{"compound": "WN (tungsten mononitride)", "space_group": "Pm-3m", "system": "B hopping between interstitial positions", "method": "RPBE on rescaled r2SCAN geometries", "remark": "not checked against measurements; a lower path may have been missed", "migration energy for three-dimensional diffusion excluding zero-point energy [eV]": 5.15, "3D diffusion barrier with r2SCAN zero-point correction [eV]": 5.12}
{"compound": "4H-SiC", "space_group": "P63mc", "system": "Er on C's site, 4H polytype, quasi-cubic (k) C site, charge +3, Er relaxed off the site, like an interstitial beside a vacancy", "method": "PBEsol (partly with r2SCAN force constants) + T-matrix", "remark": "not checked against measurements; the defect's scattering is probably a little low; a charged defect's resonance can depend on the cell's size; from a small supercell, whose images affect the defect strongly; sensitive to a small gap between the defect's levels", "minimum resonant phonon-scattering frequency, sharp or broad, from the phase shifts δ(ω) [THz]": 2.5}
{"compound": "α-Ga2O3 (R-3c) with 1.56 at.% of the Ga sublattice occupied by W (6.5×10^20 cm^-3)", "system": "periodic array of neutral dopants, at the undoped r2SCAN lattice, no spin-orbit coupling", "method": "LAK on r2SCAN geometries", "remark": "not checked against measurements; other states lie between the host-like edges", "calculated shift in bandgap energy from the undoped to the doped crystal (host-like band edges) [eV]": 0.060}
{"compound": "(001) slab in vacuum with 6 cation layers cleaved from bulk θ-Al2O3 (space group C2/m)", "system": "indexed on a 11.8 × 2.9 × 5.6 Å cell, in-plane lattice relaxed, with areas as cut, bare", "method": "r2SCAN+rVV10", "remark": "the same calculation in HSE06 missed its lab check; the k-mesh can miss a band edge", "ionisation potential from the bulk valence band maximum averaged over the two faces [eV]": 10.20}